Calculated properties

1. MoFeGe [F-43m]: r2SCAN+rVV10 density 8.64 g/cm^3, formation energy with respect to competing phases 81 meV atom⁻¹, cohesive energy per atom 5.05 eV atom⁻¹
2. La2WO5(O2) [P1]: r2SCAN+rVV10 density 6.84 g/cm^3, formation energy with respect to competing phases 61 meV atom⁻¹, cohesive energy per atom 6.61 eV atom⁻¹
3. Pd2Au2MoTe5 [P-1]: r2SCAN+rVV10 density 9.49 g/cm^3, formation energy with respect to competing phases 79 meV atom⁻¹, cohesive energy per atom 3.70 eV atom⁻¹, density of states at the Fermi level 0.42 per eV per atom
4. Be19N12S [P63/mmc]: r2SCAN meta-GGA density 2.67 g/cm^3, formation energy with respect to competing phases 195 meV atom⁻¹, cohesive energy per atom 5.17 eV atom⁻¹
5. Ge3MoO6 [R-3]: r2SCAN+U density 4.41 g/cm^3, formation energy with respect to competing phases 72 meV atom⁻¹
6. AuP [Imma], spin-paired calculation: r2SCAN+rVV10 density 9.07 g/cm^3, cohesive energy per atom 3.78 eV atom⁻¹
7. MgFe4O5 [P-1]: r2SCAN+U density 5.37 g/cm^3, formation energy with respect to competing phases 23 meV atom⁻¹
8. V2Mo [I4/mmm]: r2SCAN meta-GGA density 7.85 g/cm^3, cohesive energy per atom 5.08 eV atom⁻¹, density of states at the Fermi level 1.211 per eV per atom
9. VAg2As2 [C2/m]: r2SCAN+rVV10 density 8.19 g/cm^3, formation energy with respect to competing phases 140 meV atom⁻¹, cohesive energy per atom 3.62 eV atom⁻¹, density of states at the Fermi level 0.29 per eV per atom
10. NpPd2Sb [P4/mmm]: r2SCAN+rVV10 density 11.66 g/cm^3, formation energy with respect to competing phases 264 meV atom⁻¹, cohesive energy per atom 4.67 eV atom⁻¹, density of states at the Fermi level 0.57 per eV per atom
11. Cu2Zn2O3 [P42/nmc]: r2SCAN meta-GGA density 5.49 g/cm^3, formation energy with respect to competing phases 120 meV atom⁻¹, cohesive energy per atom 3.79 eV atom⁻¹
12. CuAl [P213]: r2SCAN meta-GGA density 5.64 g/cm^3, cohesive energy per atom 3.91 eV atom⁻¹, density of states at the Fermi level 0.244 per eV per atom [measured: CuAl (body-centered orthorhombic): density = 5.13 g/cm³]
13. FeB [Cmcm]: r2SCAN meta-GGA density 6.87 g/cm^3, formation energy with respect to competing phases -51 meV atom⁻¹, cohesive energy per atom 5.69 eV atom⁻¹, density of states at the Fermi level 0.46 per eV per atom [measured: FeB (Pnma): density = 6.75 g/cm³]
14. FeSbO4 [I41md]: r2SCAN+U density 6.03 g/cm^3, formation energy with respect to competing phases -80 meV atom⁻¹ [measured: FeSbO4 (rutile, P42/mnm): density = 6 g/cm³ (powder)]
15. MgSbTe [Cm]: r2SCAN+rVV10 density 4.66 g/cm^3, formation energy with respect to competing phases 220 meV atom⁻¹, cohesive energy per atom 2.84 eV atom⁻¹
16. TiMnAs [P-62m]: r2SCAN meta-GGA density 6.70 g/cm^3, formation energy with respect to competing phases 25 meV atom⁻¹, cohesive energy per atom 4.33 eV atom⁻¹, density of states at the Fermi level 0.52 per eV per atom